DFT results

With r²SCAN ΔSCF on r²SCAN+rVV10 geometries, we obtain for a surface Zn atom (bonded to 3 O, and to F of the adsorbate; 1.8 Å below the adsorbate-free surface's top heavy atom) beside intact adsorbed ClF3 on clean surface of InGaZnO<sub>4</sub> in the amorphous phase (areal coverage of 0.86 per square nanometer) (remark: its lab check passed, but had no case like this; one small patch, and a learned potential made the glass; partly dissociated, with a bond stretched by over 18%; its calibration, in a metal, may not carry over; at best metastable, as a reacted form is lower) a core-level Zn 2p3/2 binding energy (from the vacuum level of the adsorbate-free surface, calibrated to one measured line) of 1027.67 eV. Calculations on a surface Zn atom (bonded to 3 O, and to F of the adsorbate; 1.5 Å below the adsorbate-free surface's top heavy atom) beside the adsorbed product of the step O-H* + WF6 → O-WF5* + HF on (0001)-oriented wurtzite-phase ZnO, surface-hydroxylated to 5.6 bridging OH groups/nm² (areal coverage of 0.92 per square nanometer) with r²SCAN ΔSCF on r²SCAN+rVV10 geometries (remark: its lab check passed, but had no case like this; the slab has an unscreened polarization field; the slab's own field lowers the top's lines by roughly 0.2 eV against the substrate's; its calibration, in a metal, may not carry over; the product may have lower forms) yield a core-level Zn 2p3/2 binding energy (from the vacuum level of the adsorbate-free surface, calibrated to one measured line) of 1024.21 eV.